First-principles data

| Formula | Method | Result |
|---|---|---|
| substitutional As on Si site 13 (6 Ti and 2 Si neighbors) in the film of the amorphous Ti0.50Si0.50/Si contact (sample 6) | DFT-r2SCAN | volume added by the dopant 1.34 Å³; energy left once the dopant is taken out 0.0011 eV; volume change left once the dopant is taken out, in size 0.17 Å³ |
| boron diffusion along the Si²⁺–O–Si⁴⁺ bridge (across site 27, ∠Si–O–Si = 161°) in Si(001)/SiO2 interface model A with a net charge of +1 | DFT-HSE06 | formation energy relative to the atom in crystalline Si and a host with the same charge 1.31 eV; migration barrier 2.02 eV |